First-principles data

Calculations on orthorhombic Ga2AlN2P(100) surface (Imm2, No. 44) (8.5 Å slab) with HSE06 yield a surface energy of 1.00 J/m².
With rVV10, we obtain for Te substituting for Cl (site 2 of 3) in TiN3Cl3 (P-1) (1 in 12) a net spin moment of the cell of 1 μB and a largest spin moment on one atom of 0.475 μB.
Calculations on Nb substituting for Ta in Ta3Cu (Pm-3n) (1 in 24) with r2SCAN yield a density of states within about 0.4 eV of the Fermi level of 1.098 states/eV per atom.
With rev-vdW-DF2, we obtain for TiSi2 (P3212) a density of states within about 0.4 eV of the Fermi level of 0.424 states/eV per atom.
With PBEsol, we obtain for orthorhombic Ca2LaRh (Cmcm, No. 63) a lowest optical phonon at the zone centre (negative if imaginary) of 56.54 cm⁻¹.
Calculations on a neutral Al-on-B antisite in Ru4Al3B2 (P4/mmm) (36-atom cell) with HSE06 yield a density of states within about 0.4 eV of the Fermi level of 0.183 states/eV per atom.
Calculations on orthorhombic AuGa(110) surface (Pnma, No. 62) (4.7 Å slab) with HSE06 (remark: doubtful: it includes the strain energy of another functional's geometry) yield a surface energy of 0.82 J/m².
Calculations on trigonal LaScCuNi3 (P3m1, No. 156) with PBEsol yield a volume of 16.6 Å³ per atom.
Calculations on a neutral copper-on-platinum antisite defect in hexagonal BaPt3Cu2 (P6/mmm, No. 191) (36-site supercell) with HSE06 yield a density of states within about 0.4 eV of the Fermi level of 0.233 states/eV per atom.
Calculations on the (100) surface of Sc2Te (C2/m) (22.5 Å film) with HSE12s (remark: doubtful: it includes the strain energy of another functional's geometry) yield a surface energy of 0.61 J/m².
With vdW-DF-cx, we obtain for tetragonal YCu4Zn2(100) surface (I4/mmm, No. 139) (12.7 Å slab) (remark: doubtful: it includes the strain energy of another functional's geometry) a surface energy of 2.00 J/m².
Calculations on neutral carbon at an interstitial site in orthorhombic Au2Cu3Zn3 (Pmmm, No. 47) (32-site supercell) with HSE06 yield a density of states within about 0.4 eV of the Fermi level of 0.223 states/eV per atom.